DFT results

Si(110) surface with each topmost Si atom bonded to one H atom, etch step (*Si)(*SiH)2SiF + HF(g) + H2O(g) → (*SiH)2SiF2 + *SiH + H2O(g) (HF breaking the Si-Si back bond, with H2O as the proton's relay), simulation box with 1.25 nm² in-plane area / r2SCAN+rVV10 (remark: not checked against measurements) / co-adsorption energy of both molecules before reaction (negative if bound): -0.84 eV / reaction energy (from the separated reactants to the separated products): -1.01 eV / reaction energy (from the separated reactants to the adsorbed products, before desorption): -1.24 eV / desorption energy of the gaseous product: 0.23 eV
Si₃N₄(0001) (β phase) covered by NH₂ at 6.0 per nm² and NH at 6.0 per nm², etch step (*N)SiF3 + H2O(g) + H2O(g) → *NH + H2O(g) + SiF3(OH)(g) (H2O breaking the last Si-N back bond, with a second H2O as the proton's relay; once the site has reacted with 2 HF; the site also has a dative bond), periodic surface cell, 1.50 nm² in area / ωB97M-V//r2SCAN+rVV10 (remark: not checked against measurements; the reference surface relaxed to a lower form) / co-adsorption energy of both molecules before reaction (negative if bound): -1.08 eV
amorphous SiO2 with 4.1 Si-CH3 per nm², etch step (*O)3Si(CH3) + HF(g) + H2O(g) → (*O)3SiF + CH4(g) + H2O(g) (HF replacing CH3, with H2O as the proton's relay), at a site where one Si atom starts bonded to O at 1.62, O at 1.64, O at 1.67, C at 1.85 Å, 1.45 nm² cell / ωB97M-V//r2SCAN+rVV10 with a CCSD(T) cluster correction (remark: not checked against measurements; one patch of a glass that a learned potential made; one site of one small amorphous model) / co-adsorption energy of both molecules before reaction (negative if bound): -0.89 eV
Ge(111) surface with each topmost Ge atom bonded to one H atom, etch step (*Ge)3GeH + HF(g) + H2O(g) → (*Ge)2GeHF + *GeH + H2O(g) (HF breaking the Ge-Ge back bond, with H2O as the proton's relay), simulation box with 1.25 nm² in-plane area / RPBE//r2SCAN+rVV10 (remark: not checked against measurements) / co-adsorption energy of both molecules before reaction (negative if bound): -0.19 eV / reaction energy (from the separated reactants to the separated products): 0.92 eV / reaction energy (from the separated reactants to the adsorbed products, before desorption): 0.88 eV / desorption energy of the gaseous product: 0.04 eV